Computed values

1. fluorine incorporated in place of oxygen in a low-density amorphous InGaZnO₄ network (mass density 5.53 g/cm³), original local environment of the O site: 1 Ga at 1.86 Å, 1 Zn at 1.94 Å, 2 In at 2.32 and 2.40 Å: HISS (remark: a learned potential made the glass; not checked against measurements; one site in one model) ΔE_rxn of O vacancy filling (½F₂ reference, charge 0 → +1, EF = EC, negative when favored) -4.44 eV, ΔE_rxn of O vacancy filling (½F₂ reference, charge +2 → +1, EF = EC, negative when favored) -5.11 eV